According to r2SCAN on r2SCAN+rVV10 geometries, the adsorbed product of the step O-MoCl4* + NH3 → O-MoCl3(NH2)* + HCl (earlier: MoCl5 binds at O-H and loses Cl as HCl) on α-cristobalite SiO2(101) with 4.9 single silanols per nm² (coverage 0.61 per nm²) (remark: the product may have lower forms) has a shift of the vacuum level by the adsorbate (relative to the adsorbate-free surface) of 0.08 eV.
At the HISS level, V_O near the a-Al₂O₃/a-In₃GaZn₂O₈ interface (1.2 Å deep in the a-Al₂O₃ layer measured from interface 1, bonded to 3 Al) (remark: one site in one model; not converged with the cell's size; a lower structure may be missing; the same calculation in HSE06 missed its lab check) shows an effective correlation energy U (charge +1) of -2.72 eV.
According to HSE06 on r2SCAN geometries, a Ga atom (bonded to 5 O; 3.71 Å from the defect) at interstitial H (charge -1; as H on metal; nearest metals Ga at 1.6 Å, Ga at 2.8 Å, Ga at 2.9 Å, Ga at 3.0 Å and Ga at 3.2 Å) in amorphous Ga₂O₃ (remark: such values missed their lab check; a learned potential made the glass; usually not the lowest form at this charge; the sign means little, as η is near 1) has a quadrupole coupling C_Q of ⁷¹Ga of 20.2 MHz.
According to RPBE-D3//r2SCAN+rVV10, H₂O adsorption on Si(100)-2×1 with a single Cl on each atom of every dimer (molecular adsorbate, areal density 0.85 nm⁻²) (remark: not checked against measurements) has an adsorption energy (negative if bound) of -0.20 eV.